{"compound": "gaseous Sn(O)Me2", "system": "name: dimethyloxotin", "method": "G0W0@ωB97X-D3(BJ)//ωB97X-D3(BJ)", "remark": "not checked against measurements", "binding energy of occupied level 2 counted down from the HOMO, degenerate levels counted once [eV]": 9.3, "binding energy of occupied level 3 counted down from the HOMO, degenerate levels counted once [eV]": 10.4, "binding energy of occupied level 4 counted down from the HOMO, degenerate levels counted once [eV]": 11.4, "binding energy of occupied level 5 counted down from the HOMO, degenerate levels counted once [eV]": 15.0, "binding energy of occupied level 6 counted down from the HOMO, degenerate levels counted once [eV]": 15.1, "binding energy of occupied level 7 counted down from the HOMO, degenerate levels counted once [eV]": 23.0}
{"compound": "gaseous InF", "system": "name: indium monofluoride", "method": "G0W0@ωB97X-D3(BJ)//ωB97X-D3(BJ)", "remark": "not checked against measurements", "binding energy of occupied level 2 counted down from the HOMO, degenerate levels counted once [eV]": 12.5, "binding energy of occupied level 3 counted down from the HOMO, degenerate levels counted once [eV]": 14.0, "binding energy of occupied level 4 counted down from the HOMO, degenerate levels counted once [eV]": 24.9, "binding energy of occupied level 5 counted down from the HOMO, degenerate levels counted once [eV]": 33.6}
{"compound": "gaseous SbMe2(OiPr)", "system": "name: isopropoxodimethylantimony", "method": "G0W0@ωB97X-D3(BJ)//ωB97X-D3(BJ)", "remark": "not checked against measurements", "binding energy of occupied level 2 counted down from the HOMO, degenerate levels counted once [eV]": 9.6, "binding energy of occupied level 3 counted down from the HOMO, degenerate levels counted once [eV]": 10.7, "binding energy of occupied level 4 counted down from the HOMO, degenerate levels counted once [eV]": 11.0, "binding energy of occupied level 5 counted down from the HOMO, degenerate levels counted once [eV]": 12.7, "binding energy of occupied level 6 counted down from the HOMO, degenerate levels counted once [eV]": 12.9, "binding energy of occupied level 7 counted down from the HOMO, degenerate levels counted once [eV]": 13.9}